Q: What does r²SCAN shifted to the HSE06 gap give for the thallium protactinium titanium oxide TlPaTiO₅ in C2/c?
A: The threshold energy for direct absorption of 1 per micrometer is 4.81 eV, the calculated absorption onset energy minus bandgap is 0.37 eV, the threshold energy for direct absorption of 10 per micrometer is 5.30 eV, the 589 nm absorption coefficient due to k-conserving transitions is 0.00 per μm and the maximum theoretical PV efficiency for a 0.5-micrometer-thick absorber (direct absorption only) is 0.0 %.